[DFT-LDA] PtMn₂Cr [P4/mmm, tetragonal], copper incorporated on the manganese sublattice, 25% Cu-doped (remark: doubtful): density of states within about 0.4 eV of the Fermi level = 0.841 states/eV per atom, spin polarisation near the Fermi level = -39.69 %, net spin moment of the cell = 2.537 μB, largest spin moment on one atom = 2.478 μB